DFT results

r2SCAN+rVV10 run on hexagonal TaB2 (0001)/rhombohedral Al2O3 (0001) finished: shortest nearest-neighbour distance across the interface = 2.61 Å, interfacial dipole shift = 1.34 eV
r2SCAN+rVV10 run on tetragonal LaOBr (001)/hexagonal Ru (10-10) (remark: an idealized interface; this method failed its lab check) finished: inverse interfacial capacitance density including ionic relaxation = -0.4 m²/F, relaxed-ion equivalent oxide thickness change ΔEOT = -0.1 Å